Calculated properties

Crystal & System & Theory & Remark & Specific resistance added to the clean boundary's [fΩ m²] & Specific resistance [fΩ m²] & Mean electron reflection probability [%] & Landauer conductance per area [×10¹⁵ S/m²] \\
\hline
Si at the Σ17 (530)[001] symmetric tilt grain boundary in bcc W & interstitial, 3.42 solute atoms per nm² & LAK + Landauer transport & the same calculation in r2SCAN missed its lab check on pure metals' clean boundaries; the solute changed the boundary's structure; the functionals differ widely on the added resistance; may not be converged & -0.13 & 1.64 & 54.7 & 0.3325 \\